- monoclinic Ag$_2$SrGeS$_2$Se$_2$ (C2): HSE a-axis lattice constant 10.53 angstrom, b 6.937 angstrom, lattice constant c 7.210 angstrom, mass density 5.073 g/cc, average nearest-neighbor distance 2.442 angstrom
- Na2Ba2UO2S4 (P-1): r²SCAN a-axis lattice constant 6.394 angstrom, b 6.743 angstrom, lattice constant c 6.793 angstrom, mass density 4.636 g/cc, average nearest-neighbor distance 2.429 angstrom, shortest center-to-vertex distance in the Na coordination polyhedron 2.392 angstrom
- CoNi3Sn2 (P-3m1), -3.6% biaxial strain in the (0001) plane: r²SCAN a-axis lattice constant 4.070 angstrom, lattice constant c 5.366 angstrom, mass density 10.19 g/cc, average nearest-neighbor distance 2.460 angstrom, shortest center-to-vertex distance in the Sn coordination polyhedron 2.383 angstrom, longest Sn–X distance (X = first-shell neighbor) 2.796 angstrom
- hexagonal BiAuCa (P6$_3$mc): r²SCAN a-axis lattice constant 4.809 angstrom, lattice constant c 7.868 angstrom, mass density 9.401 g/cc, average nearest-neighbor distance 2.961 angstrom, shortest center-to-vertex distance in the Au coordination polyhedron 2.894 angstrom, longest Au–X distance (X = first-shell neighbor) 3.117 angstrom
- monoclinic GaNaCl$_3$Br (Cm), uniaxial strain ε = -2.4% along [010]: r²SCAN a-axis lattice constant 9.784 angstrom, b 9.865 angstrom, lattice constant c 7.286 angstrom, mass density 2.635 g/cc, average nearest-neighbor distance 2.321 angstrom, shortest center-to-vertex distance in the Br coordination polyhedron 2.329 angstrom
- trigonal Bi$_4$In$_2$CuAu (P3m1): r²SCAN a-axis lattice constant 4.527 angstrom, lattice constant c 12.39 angstrom, mass density 10.01 g/cc, average nearest-neighbor distance 2.926 angstrom, shortest center-to-vertex distance in the In coordination polyhedron 2.916 angstrom, longest In–X distance (X = first-shell neighbor) 3.489 angstrom
- tetragonal HfCrF$_6$ (I4/mmm), pressurized to 6 GPa: GGA-PBEsol a-axis lattice constant 5.537 angstrom, lattice constant c 8.249 angstrom, mass density 4.523 g/cc, average nearest-neighbor distance 1.945 angstrom, shortest center-to-vertex distance in the Cr coordination polyhedron 1.942 angstrom, longest Cr–X distance (X = first-shell neighbor) 1.942 angstrom
- tetragonal AlNi$_{12}$P$_3$ (P4/mmm), pressurized to 12 GPa: r²SCAN a-axis lattice constant 3.417 angstrom, lattice constant c 13.66 angstrom, mass density 8.576 g/cc, average nearest-neighbor distance 2.372 angstrom, shortest center-to-vertex distance in the P coordination polyhedron 2.335 angstrom, longest P–X distance (X = first-shell neighbor) 2.460 angstrom
- tetragonal NbScSr$_2$O$_6$ (I4/m): HSE a-axis lattice constant 5.664 angstrom, lattice constant c 8.141 angstrom, mass density 5.202 g/cc, average nearest-neighbor distance 2.115 angstrom
- orthorhombic carbon disulfide (CS$_2$) (Pnma), pressurized to 1 GPa: HSE06+D3 a-axis lattice constant 8.540 angstrom, b 6.428 angstrom, lattice constant c 5.506 angstrom, mass density 1.673 g/cc, average nearest-neighbor distance 1.541 angstrom, shortest center-to-vertex distance in the S coordination polyhedron 1.541 angstrom; vs lab value: CS2 (Cmce) at ambient pressure: density 1.554 g/cm³
- orthorhombic Pd$_7$Pt$_3$ (Amm2): r²SCAN a-axis lattice constant 3.936 angstrom, b 3.906 angstrom, lattice constant c 19.58 angstrom, mass density 14.67 g/cc, average nearest-neighbor distance 2.759 angstrom
- Ag2CdSnTeS2Se (Cm), +1.2% uniaxial strain along [010]: HSE a-axis lattice constant 8.636 angstrom, b 8.407 angstrom, lattice constant c 7.478 angstrom, mass density 5.347 g/cc, average nearest-neighbor distance 2.542 angstrom, shortest center-to-vertex distance in the S coordination polyhedron 2.442 angstrom
- triclinic Al$_{12}$NiCo (P$\bar{1}$), uniaxial strain ε = -1.2% along [001]: r²SCAN a-axis lattice constant 5.327 angstrom, b 5.485 angstrom, lattice constant c 8.023 angstrom, mass density 3.506 g/cc, average nearest-neighbor distance 2.528 angstrom, shortest center-to-vertex distance in the Al coordination polyhedron 2.431 angstrom
- monoclinic VNb$_2$N$_3$ (Cm), uniaxial strain ε = -1.2% along [100]: r²SCAN a-axis lattice constant 11.86 angstrom, b 2.922 angstrom, lattice constant c 7.429 angstrom, mass density 7.769 g/cc, average nearest-neighbor distance 2.121 angstrom, shortest center-to-vertex distance in the N coordination polyhedron 2.078 angstrom
- orthorhombic C$_2$H$_4$S$_2$ (Pna2$_1$): HSE06+D3 (remark: doubtful: two programs disagree under rVV10) a-axis lattice constant 12.65 angstrom, b 4.155 angstrom
- TaNiPt (C2/m), +1% biaxial strain in the (001) plane: r²SCAN a-axis lattice constant 4.742 angstrom, b 8.324 angstrom, lattice constant c 9.079 angstrom, mass density 16.12 g/cc, average nearest-neighbor distance 2.578 angstrom, shortest center-to-vertex distance in the Ta coordination polyhedron 2.501 angstrom